DFT results

Compound  Symmetry  System  Theory  Result
hexagonal Laves phase HfFe₂  -  -  PBEsol  near-Fermi-level density of states (DOS, window half-width ≈ 0.4 eV) 0.973 states/eV per atom; spin polarization near the Fermi level -8.78 %; highest spin magnetic moment among all atomic sites 1.660 μB
Y₅HfN₆  C2/m  neutral missing Y atom (site 1 of 3), 36-atom cell  PBEsol  near-Fermi-level density of states (DOS, window half-width ≈ 0.4 eV) 0.058 states/eV per atom
Ba₂Pt₈As  Cm  neutral antisite As on the Pt sublattice (next to 1 As), 33-atom cell  r2SCAN  near-Fermi-level density of states (DOS, window half-width ≈ 0.4 eV) 0.509 states/eV per atom
TiRh5As  P4/mmm  neutral As vacancy, 28-atom cell  HSE06  near-Fermi-level density of states (DOS, window half-width ≈ 0.4 eV) 0.575 states/eV per atom
SnSbTe3  P-1  -  r2SCAN+rVV10  near-Fermi-level density of states (DOS, window half-width ≈ 0.4 eV) 0.410 states/eV per atom
TiMo3Se5Te3  P1  -  HSE06  near-Fermi-level density of states (DOS, window half-width ≈ 0.4 eV) 0.259 states/eV per atom
Sr₂Zn₃Ga₄Ge  P-4m2  -  r2SCAN+D3(BJ)  near-Fermi-level density of states (DOS, window half-width ≈ 0.4 eV) 0.302 states/eV per atom
Zr₃Nb₄N₇  Cm  -  r2SCAN+SOC  near-Fermi-level density of states (DOS, window half-width ≈ 0.4 eV) 0.281 states/eV per atom
La₆In₂O  Fm-3m  -  HSE06  near-Fermi-level density of states (DOS, window half-width ≈ 0.4 eV) 0.752 states/eV per atom
Y₂IrPt₃Al₄  P-4m2  In at the Al position (site 1 of 3), 1 in 16  r2SCAN  near-Fermi-level density of states (DOS, window half-width ≈ 0.4 eV) 0.500 states/eV per atom
YIrBi  P31m  neutral interstitial Y, 27-atom cell  r2SCAN  near-Fermi-level density of states (DOS, window half-width ≈ 0.4 eV) 0.406 states/eV per atom
MgLaPtGe2  I-4m2  neutral La-on-Mg antisite, 25-atom cell  vdW-DF3-opt2  near-Fermi-level density of states (DOS, window half-width ≈ 0.4 eV) 0.308 states/eV per atom
Mg₇InSn₂  I4/mmm  neutral missing Sn atom, 30-atom cell  PBEsol  near-Fermi-level density of states (DOS, window half-width ≈ 0.4 eV) 0.344 states/eV per atom
Pt₂PdAl  P4/mbm  -  HSEsol  near-Fermi-level density of states (DOS, window half-width ≈ 0.4 eV) 0.440 states/eV per atom
Nb₃B₂  P4/mbm  In at the Nb position (6-fold site), 1 in 18  vdW-DF3-opt2  near-Fermi-level density of states (DOS, window half-width ≈ 0.4 eV) 0.365 states/eV per atom
CaAuZn3  C2/c  neutral Au vacancy, 30-atom cell  HSE12s  near-Fermi-level density of states (DOS, window half-width ≈ 0.4 eV) 0.394 states/eV per atom
L21 Co₂FeSi  -  Pd at the Fe position, 1 in 8  WC  near-Fermi-level density of states (DOS, window half-width ≈ 0.4 eV) 0.834 states/eV per atom; spin polarization near the Fermi level -52.78 %; highest spin magnetic moment among all atomic sites 2.776 μB
Sc4PtCu2Al  R-3m  Ag substituting for Cu, 1 in 8  HSEsol  near-Fermi-level density of states (DOS, window half-width ≈ 0.4 eV) 0.501 states/eV per atom
RuAgO₃  Pmmm  neutral missing Ag atom, 30-atom cell  HISS  near-Fermi-level density of states (DOS, window half-width ≈ 0.4 eV) 0.208 states/eV per atom
Ba4AsSe2  Cmcm  -  r2SCAN  near-Fermi-level density of states (DOS, window half-width ≈ 0.4 eV) 0.558 states/eV per atom
Mn5Si3-type Y₅Si₃  -  Cd at the Si position, 1 in 18  vdW-DF-cx  near-Fermi-level density of states (DOS, window half-width ≈ 0.4 eV) 0.719 states/eV per atom
Ra₂LaMoO₆  I4/mmm  -  r2SCAN+SOC  near-Fermi-level density of states (DOS, window half-width ≈ 0.4 eV) 0.423 states/eV per atom
TiMo₃STe₇  Pm  Cl at the Te position (site 1 of 7), 1 in 14  HISS  near-Fermi-level density of states (DOS, window half-width ≈ 0.4 eV) 0.349 states/eV per atom
CoPdO₃  R-3  neutral interstitial Co, 40-atom cell  SCAN+rVV10  near-Fermi-level density of states (DOS, window half-width ≈ 0.4 eV) 0.661 states/eV per atom